Compound, Symmetry, System, Theory, Remark, Result
monoclinic copper zirconium sulfide (Cu2ZrS3), C2/m, "(001) slab, 19.2-Å-thick slab", DFT-r2SCAN, -, VBM depth below vacuum 4.80 eV
cubic intermetallic TiRh3, Pm-3m, -, DFT-HSE06, -, electronic DOS in a window of about ±0.4 eV centered on the Fermi energy 0.580 states/eV per atom
CsLuTe2, P63/mmc, "(11-20) surface, 11.0 Å film", DFT-HSE06, -, theoretical band gap 2.20 eV
6R-tantalum disulfide, -, "platinum atom occupying a tantalum lattice site (Pt_{Ta}) (site 1 of 2), substitution level 1/8", rev-vdW-DF2, doubtful: it includes the strain energy of another functional's geometry, substitution energy E_sub 3.06 eV
hexagonal zirconium cobalt carbide (ZrCoC), P-62m, "(10-10) slab, 15.4-Å-thick slab", SevenNet-0 (machine-learned potential), -, surface energy 1.73 J/m²
La2Zn4Al3Si, P-4m2, -, DFT-r2SCAN, -, electronic DOS in a window of about ±0.4 eV centered on the Fermi energy 0.276 states/eV per atom
Ni5CuGe2, Pbam, "Si substituting for Ge, 1 in 8", r²SCAN+SOC, -, electronic DOS in a window of about ±0.4 eV centered on the Fermi energy 0.489 states/eV per atom
tetragonal Hg2CuBS4, I-4, "aluminum atom occupying a mercury lattice site (Al_{Hg}) (site 1 of 2), substitution level 1/8", r²SCAN+D3(BJ)-ATM, -, substitution energy E_sub -1.40 eV
trigonal intermetallic CaAu2AgZn2, P-3m1, -, DFT-HSE06, doubtful: it includes the strain energy of another functional's geometry, formation energy per atom -0.40 eV atom⁻¹
triclinic indium gallium antimonide (In6GaSb7), P1, "neutral antimony-on-indium antisite defect (Sb_{In}) (site 5 of 6), 28-atom supercell, referenced to the pure elements", DFT-r2SCAN, doubtful: it includes the strain energy of another functional's geometry, formation enthalpy 1.74 eV
Sc4IrCu2Al, R-3m, "Ta substituting for Sc (next to 3 Al, 4 Cu, 1 Ir and 6 Sc), 1 in 16", DFT-PBEsol, -, electronic DOS in a window of about ±0.4 eV centered on the Fermi energy 0.615 states/eV per atom
intermetallic Mn2Zn5, -, "(001)-oriented film, approximately 10 Å in thickness, {11-23}-oriented in the parent hexagonal frame, nickel in place of the outermost manganese", DFT-PBEsol, -, electron work function 4.28 eV